ordered Mg0.5Zn0.5O in P-4m2 (at 15 GPa) was studied in GGA-PBEsol, where its density equals 4.986 g/cm³, its mean distance to the nearest neighbour equals 1.930 Å, its shortest distance from O to its first shell of neighbours equals 1.927 Å, its longest distance from O to its first shell of neighbours equals 1.938 Å and its change in volume equals -14.49 %.
cubic HgCsCl3 (-0.75% uniaxial strain along [110]) was studied in PBEsol+D3, where its energy relative to the unstrained cell equals 0.196 meV/atom and its uniaxial stress, positive in tension equals -0.290 GPa.